Calculated properties

Compound, Space group, System, Method, Remark, Result
non-crystalline InGaZnO4 formed by cooling at 270 kelvin per picosecond, -, "O atom (bonded to 2 In and 1 Ga; to 3 In and 1 Ga without the defect; 2.78 Å from the defect) at interstitial H (charge +1; as a hydroxyl; nearest metals Ga at 2.4 Å, Ga at 2.6 Å, In at 2.7 Å, In at 2.8 Å and Ga at 2.9 Å)", r2SCAN meta-GGA, such values missed their lab check; a learned potential made the glass, ¹⁷O C_Q 3.12 MHz; quadrupole asymmetry parameter η 0.19
gas-phase reaction Si(CH3)3(OCH3) + SiH3OH → Si(CH3)3(OSiH3) + CH3OH, -, "second reactant: a molecular model of a lone silanol, in its smallest model; surface modeled: silica", PW6B95-D3(BJ)//ωB97X-D3(BJ), not checked against measurements, 298 K reaction enthalpy -19.5 kJ/mol
baddeleyite-type HfO2, -, "complex formed by an O vacancy defect and a N-on-O substitution, charge 0, spin 1/2, on the O site with 4 Hf at a mean 2.20 Å and the O site with 3 Hf at a mean 2.08 Å, about C1 symmetry, nucleus: Hf with 7 O at 2.05 to 2.25 Å, 3.37 Å from the atom with the most spin", DD-PBE0 on HSE06 geometries, -, net spin within the atom's Voronoi cell 0.005 electrons
α-Al2O3, R-3c, "interstitial Pt, in its lowest form at each charge", r2SCAN meta-GGA, not checked against measurements, "P_min (q = 0), lowest principal value of the elastic dipole tensor P_ij (P > 0 for expansion) 34.1 eV; P_2 (q = 0), elastic dipole tensor eigenvalue with P_1 ≤ P_2 ≤ P_3 (positive for expansion) 37.0 eV; highest principal component of the elastic dipole tensor, P_max (charge state 0, positive for expansion of the host) 49.2 eV"
amorphous 2:1:1 indium-gallium-zinc oxide, -, "O atom (bonded to 1 In and 2 Ga at 1.83 to 2.13 Å), defect-free quenched configuration #6", HSE06 on r²SCAN geometries, such values missed their lab check; a learned potential made the glass, ¹⁷O C_Q 5.43 MHz
reaction ScCl* → Sc* + Cl* on Al/Sc-terminated Al3Sc(111) precovered with 12.1 N per nm², -, surface cell area 1.16 nm², harmonic transition-state theory on RPBE//rev-vdW-DF2, "the surface itself rearranges; the layer has a lower arrangement that the search missed; the barrier may be too high, as the path starts above the reactants' lowest state; the layer rearranges into a higher form than its reference, and a lower one may exist; may include a further rebuilding of the surface", lg(k_fwd/s⁻¹) at 200 °C -5.5; lg(k_fwd/s⁻¹) at 300 °C -2.4; lg(k_fwd/s⁻¹) at 400 °C -0.1
gas-phase reaction HfCl3(NHtBu) → HfCl3(NH2) + Me2C=CH2, -, -, PBE0-D3(BJ), not checked against measurements, "ΔH_298K for the reaction 81.6 kJ/mol; reaction entropy ΔS_r (298 K, 1 bar) 199 J/(mol K)"
CH3C(C)CC(CH)CH3* → CH3C(C)CCCH3* + CH* on Ru(10-11), -, -, optB88-vdW//rev-vdW-DF2, not checked against measurements, "surface reaction energy ΔE, each adsorbate in its own cell -0.73 eV"
Ir, Fm-3m, "freestanding 1.11 nm thick membrane with (111) surface orientation, made, slab of 5 atomic layers, ordered N adlayer (7.8 atoms/nm²) on the top surface", r2SCAN meta-GGA, the adsorbed layer is unstable against desorbing as molecules, separation of atomic planes 1 and 2 from the top after relaxation 2.292 Å; separation of atomic planes 2 and 3 from the top after relaxation 2.207 Å; separation of atomic planes 3 and 4 from the top after relaxation 2.222 Å
gas-phase dissociative ionization e⁻ + InMe(OAc) → InMe⁺ + OAc + 2 e⁻, -, -, ωB97M-V//ωB97X-D3(BJ), not checked against measurements, thermodynamic energy threshold E_thr at 0 K 10.36 eV
gaseous GeCl3(NCO), -, name: trichloro(isocyanato)germane, ωB97M-V//ωB97X-D3(BJ), -, N 2p character of the vertically ionized orbital 52 %; O 2p character of the vertically ionized orbital 30 %; Cl 3p character of the vertically ionized orbital 15 %; r.m.s. radius of the orbital that loses an electron on vertical ionisation 1.9 Å
isolated slab with 2 metal-atom layers built from bulk ferroelectric Pca21 ZrO2 in the (001) orientation, -, "polar axis ∥ c, bare, relaxed in-plane cell, as-cut areas, +/− faces defined by as-cut P", r²SCAN+rVV10, "not checked against measurements; the film left that phase as it relaxed, and what it became depends on the search", mean M–(μ_2-O) bond distance on the face with positive bound charge 1.96 Å; average Bader charge of 2-fold coordinated O on the positive polar surface -1.23 e; mean M–(μ_4-O) bond distance on the face with positive bound charge 2.23 Å; average Bader charge of 4-fold coordinated O on the positive polar surface -1.38 e
TiAl, P4/mmm, "free-standing 0.23 nm thick (111) film, indices of the four-atom cell, 1 atomic layer", r2SCAN meta-GGA, "this method missed its lab check on elements' work functions; magnetic here, unlike the bulk, perhaps spuriously", workfunction ϕ 4.24 eV
the gas-phase ion-pair formation e⁻ + SiH2(OSiH3) → SiH2⁻ + SiH3O⁺ (rearranged) + e⁻, -, -, ωB97M-V//ωB97X-D3(BJ), not checked against measurements, thermodynamic energy threshold E_thr at 0 K 9.48 eV
clean Cu(110) surface after uptake of 5.6 S atoms/nm², -, "reaction 1/2 S2(g) → S(surface), 0.72 nm² surface cell", rev-vdW-DF2//r²SCAN+rVV10, r2SCAN+rVV10 missed its lab check, "cumulative average reaction energy up to this coverage, starting from zero -2.39 eV; average reaction energy from 2.8 per nm² to this coverage -2.34 eV"
"methylated a-SiO2 representing SiOCH, with surface densities of 2.8 nm⁻² for Si-CH3 and 1.4 nm⁻² for OH", -, "reaction OH* + benzotriazole → C6H4N3* + H2O, 1.45 nm² periodic slab, gas held at 10 Pa", transition-state theory on rev-vdW-DF2//r²SCAN+rVV10, this method missed its lab check on sticking probabilities; one patch of a glass that a learned potential made; the slab may have a lower form, "Arrhenius parameter E_a for the rate constant from the adsorbed state at 250 °C 1.35 eV; log10 of the first-order rate constant for reaction of the adsorbed species, in s⁻¹, at 250 °C -1.4; log10 of the backward rate constant (s⁻¹) at 250 °C 6.9; log10 of the fraction of impinging molecules that react at 250 °C -11.4"
aqueous cleavage of the Si-Cl bond of Si(OSiH3)2(OH)-Cl (a cluster model of SiO2 with leftover Cl) by acid hydrolysis with H3O⁺, -, "microsolvated by 3 extra waters, 1 mol/L etchant, associative route", B3LYP-D4/C-PCM, "this method missed its lab check; probably too high, as the hydronium must stay beside the bond", G(top) − G(bottom) at 25 °C for the two points that set the ωB97M-V barrier 74.2 kJ/mol
surface decomposition of SiF2I* to SiF2* + I* on the Si termination of Mo3Si(110), -, -, RPBE//rev-vdW-DF2, not checked against measurements, "surface reaction energy ΔE, each adsorbate in its own cell 0.17 eV"
diamond cubic Si, -, "Ta interstitial defect, charge 0, spin 1/2, about C3v symmetry, nucleus: Ta with 10 Si at 2.45 to 2.81 Å, part of the defect and with the most spin", r²SCAN on HSE06 geometries, sensitive to the k-mesh, net spin within the atom's Voronoi cell 0.311 electrons
"Ta (110), bare", -, "reaction aniline → C6H6N* + H* (by C-H scission), 1.23 nm² periodic slab, gas held at 10 Pa", transition-state theory on optB88-vdW//r²SCAN+rVV10, r2SCAN+rVV10 missed its lab check on sticking probabilities, "Arrhenius parameter E_a for the rate constant from the adsorbed state at 250 °C 0.41 eV; log10 of the first-order rate constant for reaction of the adsorbed species, in s⁻¹, at 250 °C 8.8; log10 of the backward rate constant (s⁻¹) at 250 °C 2.2; log10 of the fraction of impinging molecules that react at 250 °C 0.0"
"beta-Si3N4 (0001) surface, 6.0 NH2/nm² + 6.0 NH/nm²", -, "reaction N-H* + GaMe3 → N-GaMe2* + CH4 (first ligand exchange), 1.50 nm² surface cell", transition-state theory on rev-vdW-DF2//r²SCAN+rVV10, r2SCAN+rVV10 missed its lab check on barriers, "log10(rate/s⁻¹) per free site from the gas at 1 Torr, 100 °C -6.1; log10(rate/s⁻¹) per free site from the gas at 1 Torr, 200 °C -5.0; log10(rate/s⁻¹) per free site from the gas at 1 Torr, 300 °C -4.3; log10(rate/s⁻¹) per free site from the gas at 1 Torr, 400 °C -3.7; log10 k_ads→TS (k in s⁻¹) at 100 °C -3.5; log10 k_ads→TS (k in s⁻¹) at 200 °C -0.1"
"Mo (110), bare", -, "reaction MoCl5 → MoCl4* + Cl* at a full inhibitor layer of methanesulfonic acid (bound by MeSO3H → CH3SO3* + ½ H2; 5.9 per nm²), 1.54 nm² supercell", r²SCAN+rVV10, "not checked against measurements; the inhibitors move aside, over an unknown barrier", "energy of the transition state with respect to the separated reactants 1.27 eV; final-state energy with products adsorbed, relative to reactants at infinite separation -0.03 eV"
adsorbed AlCl3 on bare Re(0001), -, 0.95 intact molecules per nm², r²SCAN+rVV10 in VASP, "this method missed its lab check; counts from the monomer, though the vapour can be largely dimers", E_ads (negative for stable adsorption) -2.63 eV
α-Ge, -, "complex formed by a H interstitial defect and substitutional C, at the measured lattice, charge -1, atom: Ge with 3 Ge at 2.47 Å and 1 C at 3.17 Å, 2.1 Å from the defect", HSE06 ΔSCF on r²SCAN geometries, such values missed their lab check; one k-point can split like atoms by about 0.3 eV, Ge 2p core-electron binding energy shift (ΔCEBE) relative to the pristine lattice -1.02 eV
bare α-MoO3(010), -, "recoil ejection of O from the surface, kick along the outward normal to the O atom, which has 1 O-Mo bond to the surface and is outermost, 1.29 nm² cell at 0 K", r2SCAN meta-GGA, on a coarse k-mesh that may miss the band edges, theoretical pre-recoil slab bandgap 2.36 eV
the reaction W(C6H6)2(g) + 2 SiH3N(CH3)2(g) → WSi2(s) + 2 CH3NCH2(g) + 6 C2H2(g) + 4 H2(g), -, -, RPBE//rev-vdW-DF2, "this method missed its lab check, putting depositions too far uphill", "ΔE_elec of reaction 11.77 eV; reaction free energy ΔG(T = 200 °C, p_i = 1 bar for each gas) 4.30 eV; reaction free energy ΔG(T = 300 °C, p_i = 1 bar for each gas) 2.94 eV; reaction free energy ΔG(T = 400 °C, p_i = 1 bar for each gas) 1.58 eV"
gaseous GaMe2(SH)⁺, -, "doublet, cation of: dimethyl(sulfanyl)gallium", ωB97X-D3(BJ), -, Hirshfeld charge q(Ga) 0.64 e; Hirshfeld charge per methyl ligand -0.01 e; Hirshfeld charge q(SH) 0.38 e; Ga Hirshfeld spin population 0.02; Hirshfeld spin population per CH3 ligand 0.02; Hirshfeld spin population on the sulfanyl ligand 0.95
"Si-substituted Pbca Hf0.5Zr0.5O2 (antipolar orthorhombic), Si/(all cations) = 9.38%", -, "stress-free, Zr15Hf14Si3O64 SQS supercell, one configuration", HSE06 on r²SCAN+rVV10 geometries, not checked against measurements, ΔE relative to the polar Pca2_1 phase 33.9 meV per formula unit
NbSi2, P6222, "randomly placed Si atoms on Nb sites, 5.8 per 100 lattice sites, or 17% of the Nb sites, atoms at rest, averaged over directions", PBEsol + Kubo-Greenwood, not checked against measurements; many defects may have changed form on relaxing, ρ_0 188 μΩ cm; specific residual resistivity of the defects ρ_0/c 32 μΩ cm per % of sites
"substrate-free Hf0.5Zr0.5O2 film 6 cation layers thick, cut parallel to the (010) plane of the antipolar Pbca crystal", -, "Miller indices referred to a 10.0 × 5.2 × 5.1 Å cell, alternating Hf and Zr planes, 2 H2O adsorbed per 51 Å² cell on each surface", one-shot HSE06 on r²SCAN+rVV10 orbitals and geometries, not checked against measurements; sensitive to the arrangement of H; the k-mesh can miss a band edge, "bulk-based electron affinity of the surface with the higher vacuum level 2.40 eV; electron affinity (EA) based on the bulk conduction band edge, on the side where the vacuum level is lower 2.15 eV"
RuAl, Pm-3m, In on Al's site, r²SCAN + defect scattering theory, not checked against measurements, dρ_0/dc (c → 0) 0.722 μΩ cm per at.%
gas-phase dissociative ionization e⁻ + i-C4H10 → iBu + H⁺ + 2 e⁻, -, parent molecule: isobutane, ωB97M-V//ωB97X-D3(BJ), -, thermodynamic energy threshold E_thr at 0 K 17.76 eV